Calculated properties

- Ba2 S3 Se1 Ti1 in Immm, (010) surface plane, 12.2 Å film: r2SCAN meta-GGA mean nearest-neighbor separation 2.642 Å, film thickness measured between the outermost atomic centers 10.44 Å, minimum distance between any two atoms 2.381 Å
- L12 YbTl3, (111) surface plane, 5.4 Å film: r2SCAN meta-GGA mean nearest-neighbor separation 3.230 Å, film thickness measured between the outermost atomic centers 2.890 Å, minimum distance between any two atoms 3.225 Å
- VRhSb in F-43m, (110) surface, 6.4 Å film: DFT (PBEsol) mean nearest-neighbor separation 2.524 Å, film thickness measured between the outermost atomic centers 4.679 Å, minimum distance between any two atoms 2.399 Å
- N1 Sc1 Sn1 Ti1 in P63mc, (11-20) surface plane, 7.9 Å film: r2SCAN meta-GGA mean nearest-neighbor separation 2.239 Å, film thickness measured between the outermost atomic centers 6.737 Å, minimum distance between any two atoms 1.947 Å
- Ag2 Ge1 Te3 in Cmc21, (010) surface plane, 11.4 Å film: HSE06 hybrid DFT mean nearest-neighbor separation 2.621 Å, film thickness measured between the outermost atomic centers 9.630 Å, minimum distance between any two atoms 2.468 Å
- Cr1 Ni5 Zn4 in P4/mmm, (110) surface plane, 3.6 Å film: r2SCAN meta-GGA mean nearest-neighbor separation 2.389 Å, film thickness measured between the outermost atomic centers 2.216 Å, minimum distance between any two atoms 2.237 Å
- Pt1 Se1 Te1 in P21/m, (010) surface plane, 9.8 Å film: DFT (PBEsol) mean nearest-neighbor separation 2.500 Å, film thickness measured between the outermost atomic centers 7.919 Å, minimum distance between any two atoms 2.413 Å
- La3N2S in P-3m1, (11-20) surface, 7.6 Å film: r2SCAN meta-GGA mean nearest-neighbor separation 2.424 Å, film thickness measured between the outermost atomic centers 6.355 Å, minimum distance between any two atoms 2.306 Å
- As1 Sc5 Se5 in C2/m, (100) surface plane, 11.4 Å film: r2SCAN meta-GGA mean nearest-neighbor separation 2.639 Å, film thickness measured between the outermost atomic centers 9.982 Å, minimum distance between any two atoms 2.544 Å
- Ni4Al in Imma, (001) surface, 11.9 Å film: DFT (PBEsol) mean nearest-neighbor separation 2.344 Å, film thickness measured between the outermost atomic centers 10.52 Å, minimum distance between any two atoms 2.279 Å
- S3 Sb1 Y1 in P21/m, (010) surface plane, 12.2 Å film: HSE06 hybrid DFT mean nearest-neighbor separation 2.549 Å, film thickness measured between the outermost atomic centers 11.12 Å, minimum distance between any two atoms 2.396 Å
- Na1 O6 Pb2 Ru1 in P21/c, (001) surface plane, 12.1 Å film: r2SCAN meta-GGA mean nearest-neighbor separation 2.018 Å, film thickness measured between the outermost atomic centers 11.84 Å, minimum distance between any two atoms 1.791 Å
- Be1 Cl3 Rb1 in Cmc21, (010) surface plane, 13.7 Å film: HSE06 hybrid DFT mean nearest-neighbor separation 2.278 Å, film thickness measured between the outermost atomic centers 11.12 Å, minimum distance between any two atoms 1.964 Å
- Sb1 Sc2 Te1 in P4/mmm, (110) surface plane, 14.5 Å film: r2SCAN meta-GGA mean nearest-neighbor separation 2.885 Å, film thickness measured between the outermost atomic centers 12.23 Å, minimum distance between any two atoms 2.792 Å
- O4 Pd1 Pt1 Rb2 in Amm2, (010) surface plane, 4.9 Å film: r2SCAN meta-GGA mean nearest-neighbor separation 2.141 Å, film thickness measured between the outermost atomic centers 2.936 Å, minimum distance between any two atoms 1.951 Å
- At6 Rb2 Te1 in I4/m, (101) surface plane, 20.2 Å film: HSE06 hybrid DFT mean nearest-neighbor separation 3.225 Å, film thickness measured between the outermost atomic centers 17.82 Å, minimum distance between any two atoms 3.028 Å